Calculated properties

compound; symmetry; system; theory; excitation energy of the lowest bright exciton (using the HSE06 band gap) [eV]
Ge2Si2O7; #15; gap: HSE06; the Bethe-Salpeter equation (on r2SCAN's bands, from HSE06's gap); 5.06